DFT results

1. InAs:S (F-43m, N_S = 2.8×10²⁰ cm⁻³, 1.56% of As sites), periodic array of neutral dopants, at the undoped r2SCAN+rVV10 lattice, no spin-orbit coupling: r²SCAN (remark: not checked against measurements) number of delocalised electrons contributed per dopant 1